Simulation summary

- Ba4SiGeTe8 [Pm]: rVV10 directional harmonic mean hole mass ⟨1/m_h*⟩⁻¹ 0.314 m_0
- MgSiPAs [I212121]: GLLB-SC directional harmonic mean hole mass ⟨1/m_h*⟩⁻¹ 0.354 m_0
- Pb5S2SeTe2 [C2/m]: DFT-PBEsol (remark: doubtful) directional harmonic mean hole mass ⟨1/m_h*⟩⁻¹ 0.118 m_0
- RbKSr2Bi2 [P4mm]: DFT-HSE06 directional harmonic mean hole mass ⟨1/m_h*⟩⁻¹ 0.905 m_0
- LaSbO4 [C2/c]: r2SCAN+D4 (remark: doubtful) directional harmonic mean hole mass ⟨1/m_h*⟩⁻¹ 1.945 m_0
- RbSc2F7 [Cmmm]: DFT-HSE06 (remark: doubtful) directional harmonic mean hole mass ⟨1/m_h*⟩⁻¹ 4.498 m_0
- PdTl2F6 [P-3m1]: DFT-r2SCAN directional harmonic mean hole mass ⟨1/m_h*⟩⁻¹ 1.582 m_0
- LiNbIrAl [F-43m]: r2SCAN+SOC (remark: doubtful: the gap is so narrow that the bands may be inverted) directional harmonic mean hole mass ⟨1/m_h*⟩⁻¹ 0.275 m_0
- Al3PAs2 [Cmc21]: DFT (LDA) directional harmonic mean hole mass ⟨1/m_h*⟩⁻¹ 0.339 m_0
- LiTl2GaF6 [P-3m1]: r2SCAN+SOC (remark: doubtful) directional harmonic mean hole mass ⟨1/m_h*⟩⁻¹ 1.712 m_0
- Ir4Bi3AsS4 [R3]: MGGAC directional harmonic mean hole mass ⟨1/m_h*⟩⁻¹ 0.443 m_0
- HfTeSe4 [P2/m], sheet, 2 layers: DFT (LDA) (remark: doubtful) directional harmonic mean hole mass ⟨1/m_h*⟩⁻¹ 0.393 m_0